Crystal  Space group  System  Functional  Result
ScZr  Pmmn, #59  -  PBEsol  thermal pressure coefficient at 300 K (PBEsol) 1.55 MPa/K
K3CdGa8  I-4m2, #119  -  r2SCAN  mass density 4.38 g/cm^3; E_hull (compound itself excluded from the hull) 34 meV/atom; atomisation energy per atom 2.38 eV atom⁻¹; density of states at the Fermi energy 0.28 per eV per atom
antimony oxychloride  P2_1/c, #14  -  an independent-particle absorption spectrum (r2SCAN, shifted to HSE06's gap)  double refraction for 589 nm light 0.081; index of refraction at 589 nm 2.09; calculated energy of the absorption threshold above the fundamental gap 0.21 eV
HgZn2S3  Cmc2_1, #36  -  an optimally tuned hybrid (PBE-based)  tuned percentage of short-range HF exchange 27.3 %; spatial spread of the Wannier orbital on which the hybrid functional is tuned 2.33 Å²
PtZnGe  P4_2/mmc, #131  -  isotropic Eliashberg theory in r2SCAN  Tc (iso. Eliashberg, r2SCAN) 3.8 K
PdZr2Se2S2  Pm, #6  -  r2SCAN  CBM effective mass 0.75 m0
MgCdO2  Fd-3m, #227  -  HSE06  calculated energy band gap 2.9 eV
YZr3S6  C2/m, #12  -  r2SCAN  average volume per atom 22 Å^3/atom
Tl2MoSe4  I-42m, #121  -  HSE06  calculated energy band gap 1.9 eV
Pt5CdP  P4/mmm, #123  -  r2SCAN  ρ(300 K) 15 μΩ cm
anti-CdI2-type dititanium oxide  -  compare: structure  LDA against the same structure  LDA energy above the lower-energy polymorph in the trial report 35 meV/atom
LiZnGa2  P4/mmm  -  phonons alone in PBEsol, at 300 K  electron mean free path at 300 K 11.9 nm